M-type YTaO4, Hf_Y, sublattice concentration 1/4 | PBE | a: 6.922 Å | unit-cell parameter b: 10.91 Å | lattice constant c: 5.073 Å | mean distance between the dopant and its 8 nearest neighbours: 2.239 Å | ΔV_atom/V_atom: -3.205 %
InAlO3 [No. 161] | PBE | a: 5.194 Å | lattice constant c: 13.52 Å
Ru4Cu3Al3 [No. 12] | r²SCAN | a: 14.91 Å | unit-cell parameter b: 2.973 Å | lattice constant c: 5.969 Å | volumetric mass density: 8.674 g/cm³ | average distance from each atom to its closest neighbor: 2.511 Å | conventional unit-cell parameter β: 102.1 deg
Sc2Ge2Te5 [No. 164] | rev-vdW-DF2 | a: 4.165 Å | lattice constant c: 17.10 Å
CoCu2 [No. 225] | PBE | a: 5.531 Å | volumetric mass density: 7.301 g/cm³ | average distance from each atom to its closest neighbor: 2.395 Å | mean Cu–neighbor distance (4 nearest neighbors): 2.395 Å
hexagonal FeSe [P63/mmc] | PBE | a: 3.826 Å | lattice constant c: 5.015 Å [measured: a = 3.61, c = 5.87 Å (NiAs type)]
SiCO4 [C2221], N substituting for O (site 1 of 2), 12.5% N | PBE | a: 6.424 Å | unit-cell parameter b: 6.406 Å | lattice constant c: 6.254 Å | mean distance between the dopant and the closest atom: 1.419 Å | ΔV_atom/V_atom: 1.305 %
BaSrTi2O6 [Amm2], In substituting for Ti, 1 in 6 | r²SCAN | a: 7.989 Å | unit-cell parameter b: 5.672 Å | lattice constant c: 5.674 Å | mean distance between the dopant and its 6 nearest neighbours: 2.124 Å | ΔV_atom/V_atom: 3.207 %
LaAl6 [P4/nbm], Ba substituting for La, 1 in 4 | r²SCAN | a: 6.032 Å | lattice constant c: 8.060 Å | mean distance between the dopant and its 12 nearest neighbours: 3.316 Å | ΔV_atom/V_atom: 2.111 %
TiCuAl4 [Amm2] | PBE | a: 3.866 Å | unit-cell parameter b: 3.942 Å | lattice constant c: 11.98 Å | volumetric mass density: 3.990 g/cm³ | average distance from each atom to its closest neighbor: 2.731 Å | closest atom–atom distance: 2.709 Å
GeBi2Te4 [No. 166], Sn_Bi, sublattice concentration 1/8 | rev-vdW-DF2 | a: 4.338 Å | lattice constant c: 41.37 Å | mean distance between the dopant and its 6 nearest neighbours: 3.149 Å | ΔV_atom/V_atom: -1.228 %
BiSbTe3 [No. 10] | PBE+D3(BJ) | a: 7.509 Å | unit-cell parameter b: 4.325 Å | lattice constant c: 10.36 Å | conventional unit-cell parameter β: 104.0 deg